Simulation summary

Compound & Symmetry & System & Theory & Result \\
\hline
Li2SnGeO4 & No. 8 & - & HSE06 hybrid DFT & theoretical smallest direct gap 3.925 eV; hole mass (harmonic mean over directions) 1.179 m_e \\
C2H6Zn & No. 14 & pressure: 0.5 GPa & HSE06+D3(BJ) & theoretical smallest direct gap 5.653 eV \\